First-principles data

[transition-state theory on optB88-vdW//r²SCAN+rVV10] a-Si3N4 with an areal density of 4.3 per nm² for NH2 and 4.3 per nm² for NH, reaction [C4H10O3Si]H* + RuO4 → [C4H10O3Si]ORuO2(OH)* at a full inhibitor layer of butyltrihydroxysilane (bound by Si(nBu)(OH)3 + NH2* → SiC4H11O3* + NH3; 3.4 per nm²), less one molecule per cell,, supercell area 1.16 nm², p_gas = 10 Pa (remark: not checked against measurements; its edge-sharing tetrahedra may be unusually reactive; one patch of a glass that a learned potential made; the reference layer relaxed to a lower form; the slab has a lower form; with estimated vibrations): log10(r_net / s⁻¹) per site at 150 °C, competing reactions neglected = -3.2, log10(r_net / s⁻¹) per site at 250 °C, competing reactions neglected = -2.8, log10(r_net / s⁻¹) per site at 350 °C, competing reactions neglected = -4.1
[transition-state theory on rev-vdW-DF2//r²SCAN+rVV10] bare W(110), reaction [C4H3N]H* + HfCp(NMe2)3 → [C4H3N]Hf(C5H5)(NMe2)2* + HNMe2 (HfCp(NMe2)3 = (cyclopentadienyl)tris(dimethylamido)hafnium) at a full inhibitor layer of pyrrole (bound by pyrrole → C4H4N* + ½ H2; 4.7 per nm²), less one molecule per cell,, 1.48 nm² cell, gas at 10 Pa (remark: not checked against measurements; from a constrained structure, not a true saddle; with estimated vibrations): log10(r_net / s⁻¹) per site at 150 °C, competing reactions neglected = -4.2, log10(r_net / s⁻¹) per site at 250 °C, competing reactions neglected = -4.8, log10(r_net / s⁻¹) per site at 350 °C, competing reactions neglected = -5.1